According to r2SCAN, the (101) facet of L10 CoNi (P4/mmm, No. 123) (CoNi-terminated, with CoNi beneath) has a sphere-integrated magnetisation of the outermost cobalt atoms of 2.05 μ_B and a sphere-integrated magnetisation of the outermost nickel atoms of 0.81 μ_B.

At the r2SCAN level, the (111) facet of cubic InNi3 (Pm-3m, No. 221) (InNi3-terminated, with InNi3 beneath) shows a sphere-integrated magnetisation of the outermost nickel atoms of 0.49 μ_B.

According to r2SCAN+U, the (10-11) surface of MnPtF6 (R-3) (ending in half a plane of Mn over F) has a sphere-integrated magnetisation of the outermost manganese atoms of 4.07 μ_B.

According to r2SCAN, the (0001) facet of trigonal BaO6RhRu (P312, No. 149) (terminated by a half layer of Ba, with 3 O beneath) has a sphere-integrated magnetisation of the outermost rhodium atoms of 0.47 μ_B and a sphere-integrated magnetisation of the outermost ruthenium atoms of 1.02 μ_B.

At the r2SCAN level, the (121) facet of tetragonal Co4Ga (I4/m, No. 87) (Co4Ga-terminated, with Co4Ga beneath) shows a sphere-integrated magnetisation of the outermost cobalt atoms of 1.92 μ_B.

At the r2SCAN level, the (110) facet of cubic Ba2LiO6Os (Fm-3m, No. 225) (terminated by 2 O, with LiBa2OsO2 beneath) shows a sphere-integrated magnetisation of the outermost osmium atoms of 0.23 μ_B.

According to r2SCAN+U, the (001) surface of LiCeP4O12 (C2/c) (ending in O (out of PO2) over O, PO (out of PO2) and PO) has a sphere-integrated magnetisation of the outermost cerium atoms of 0.94 μ_B.

According to r2SCAN, the (10-10) surface of Hf3Ti3NiSb2 (P-62m) (ending in Hf over Sb) has a sphere-integrated magnetisation of the outermost titanium atoms of 0.57 μ_B.

According to r2SCAN, the (100) facet of orthorhombic Fe4ScSi2 (Pnnm, No. 58) (terminated by a half layer of Sc, with Fe beneath) has a sphere-integrated magnetisation of the outermost iron atoms of 2.74 μ_B.

At the r2SCAN level, the (111) facet of B2 CoZr (Pm-3m, No. 221) (terminated by a half layer of Co, with Zr beneath) shows a sphere-integrated magnetisation of the outermost cobalt atoms of 0.84 μ_B.

According to r2SCAN+rVV10, the (100) surface of Pa3Sb4 (I-43d) (ending in half a plane of Pa over 2 Sb) has a sphere-integrated magnetisation of the outermost protactinium atoms of 1.12 μ_B.

At the r2SCAN+U level, the (100) facet of tetragonal CrF4Sr (I4/mcm, No. 140) (terminated by 2 F, with SrCr beneath) shows a sphere-integrated magnetisation of the outermost chromium atoms of 2.97 μ_B.